Computed values

Cu2InGaS4 (I-4), +1.5% uniaxial strain along [110], other dimensions held | PET-OMAD-S (machine-learned potential) (remark: without LO-TO splitting) | maximum zone-center phonon frequency (no LO-TO splitting): 326 1/cm
tetragonal Na3LiTe2 (P-4m2) | TASK | m_h* (harmonic average over directions): 0.920 m0
tetragonal ZrAu (P4/nmm) | TM | ΔH_f: -0.53 eV atom⁻¹
TeSeO6 (R-3), -1.2% uniaxial strain along [0001] | DFT (r2SCAN) | atomic volume: 10.4 A^3/atom
trigonal B3PAsSb (P3m1) | DFT (r2SCAN) | computed E_g: 0.65 eV
Ba2AlNbO6 (Pmmm), on the lattice of Pb2AlNbO6 | hybrid DFT (HSE06) | ⟨d_NN⟩: 2.096 Å | avg. NN distance at the Ba site (11 neighbors): 2.779 Å
monoclinic Au2Al (C2/m) | hybrid DFT (HSE06) (remark: doubtful: it relaxed to a cell whose proportions differ from the given one's by over 8%) | ΔH_f: -0.29 eV atom⁻¹ [experiment: Au2Al (γ): formation enthalpy = -104.7 kJ/mol, or -0.3617 eV/atom]
monoclinic HgZn2SSe2 (Cm) | PET-MAD-S 1.6 (machine-learned potential) | lowest optical phonon frequency at Γ (imaginary shown as negative): 35.37 1/cm | average lattice thermal conductivity at 300 K: 1.867 W m⁻¹ K⁻¹ | average lattice thermal conductivity of the isotopically pure crystal at 300 K: 1.885 W m⁻¹ K⁻¹
rhombohedral Pt3Au5 (R-3m) | DFT (r2SCAN) (remark: doubtful: two programs disagree under PBEsol) | atomic volume: 16.6 A^3/atom
tetragonal Ba2AuSb (P4/mmm) | DFT-PBEsol | atomic volume: 33.5 A^3/atom
tetragonal LaTaO4 (I4_1/amd), on the lattice of LaVO4 | HSE06+BSE (remark: doubtful) | lowest direct exciton binding energy: 0.870 eV | BSE refractive index at 589 nm: 2.030
monoclinic TaNbGa2 (Pm) | HISS | atomic volume: 16.1 A^3/atom
trigonal Ga3Al3Sb4As2 (P3m1) | PET-OMat-S (machine-learned potential) | lowest optical phonon frequency at Γ (imaginary shown as negative): 30.78 1/cm | average lattice thermal conductivity at 300 K: 18.42 W m⁻¹ K⁻¹ | phonon thermal conductivity perpendicular to the c-axis at 300 K: 20.85 W m⁻¹ K⁻¹ | κ_L along the c axis at 300 K: 13.57 W m⁻¹ K⁻¹ | average lattice thermal conductivity of the isotopically pure crystal at 300 K: 18.68 W m⁻¹ K⁻¹
orthorhombic SrZnC2N4 (Cmcm) | SevenNet-0 (machine-learned potential) | atomic volume: 14.9 A^3/atom
tetragonal BaSr2MgAg2 (I4mm) | DFT (r2SCAN) | density of electronic states g(E) within roughly 0.4 eV on either side of the Fermi level: 0.782 states/eV per atom | highest Γ-point phonon frequency of the simulation cell: 159.7 1/cm | E_mix (ref. Ba3MgAg2 and Sr3MgAg2, both P4/mmm): 5.098 meV per atom
NiB (Cmcm), +3% shear strain between [010] and [100] | DFT (r2SCAN) | ⟨d_NN⟩: 1.934 Å | minimum first-shell coordination distance d_min of Ni: 2.085 Å | maximum first-shell bond length around nickel: 2.179 Å